DFT results

| crystal | space group | system | theory | EA [eV] |
|---|---|---|---|---|
| AlGa2Sb3 | #119 | (100) surface, 6.6 Å thick | HSE06@PBE | 4.37 |